Compound	Symmetry	Functional	Remark	Enthalpy of formation [eV/atom]	observed
HfZrBr4Cl4	P2	r²SCAN	doubtful: it includes the strain energy of another functional's geometry	-1.94	-
monoclinic GaAlO3	C2/m	GGA-PBE	doubtful: it includes the strain energy of another functional's geometry	-2.33	-
CuSnO2	P4/nmm	SevenNet-l3i5 (machine-learned potential)	-	-0.89	-
CsTeO4	I41/amd	GGA-PBEsol	-	-0.80	-
KCaCO3F	P-6m2	GGA-PBE	-	-2.46	-
In4Al2N4AsP	Cm	DFT-LDA	-	-0.37	-
IrPtGeSi	Pm	GGA-PBE	-	-0.57	-
KBiO3	R-3c	GGA-PBEsol	doubtful: it includes the strain energy of another functional's geometry	-1.17	-
PdNiGe	P4/nmm	MACE-MPA-0 (machine-learned potential)	-	-0.46	-
rhombohedral WS2	-	r2SCAN+rVV10	doubtful: it includes the strain energy of another functional's geometry	-0.96	WS2 (P63/mmc): formation enthalpy = -62 kcal/mol (298 K)
GaAl2Sb3	P3m1	DFT-LDA	doubtful: it includes the strain energy of another functional's geometry	-0.14	-
MgZnF4	I41md	PET-MAD-S 1.6+D3(BJ) (machine-learned potential)	-	-3.25	-
MgZnSi2N4	Pc	PET-OMAD-S (machine-learned potential)	-	-1.12	-
In4AlGaSb6	Pm	r²SCAN	-	-0.23	-
cubic ZnIn2S4	Fd-3m	PBEsol+D3	-	-0.76	-
HfNi4P2	P42/mnm	PET-OMat-S (machine-learned potential)	-	-0.78	-